First-principles data

r2SCAN run on ZnPbTe2 (space group #156), isolated sheet, 2 layers (remark: doubtful) finished: VBM depth below vacuum = 5.43 eV
r2SCAN-L run on Mo2STeSe2 (space group #6) finished: mean density of states in a window of roughly ±0.4 eV centred on E_F = 0.312 states/eV per atom
optB86b-vdW run on LaZnSi (space group I41md), (110) surface, 7.5 Å film (remark: doubtful: it includes the strain energy of another functional's geometry) finished: E_surf = 1.32 J/m²
HSE06+D3(BJ) run on PtSn2NbS8 (space group #10) finished: mean density of states in a window of roughly ±0.4 eV centred on E_F = 0.216 states/eV per atom
PBEsol run on NiNb3 (space group #223) finished: highest Γ-point phonon frequency of the simulation cell = 276.1 cm-1, Poisson's ratio (Hill) = 0.312, polycrystalline longitudinal sound velocity = 5.940 km/s, v_t (polycrystal) = 3.103 km/s, elastic Debye temperature θ_D = 410.8 K
HSE06 run on SiC2N4 (space group #224), Cu dopant on a Si site, 1 in 4 finished: calculated widest gap in the density of states around E_F = 3.892 eV, calculated E_LUMO − E_HOMO = 0.443 eV, total magnetic moment per cell = 3 μB, maximum local spin moment = 0.720 μB
HSE03 run on BaPd4SnP2 (space group P4/mmm), neutral Pd-on-Sn antisite, 32-atom cell finished: mean density of states in a window of roughly ±0.4 eV centred on E_F = 0.468 states/eV per atom
LDA run on CdZn2Se3 (space group P3m1), (11-20) surface, 6.1 Å film finished: electron affinity χ = 4.29 eV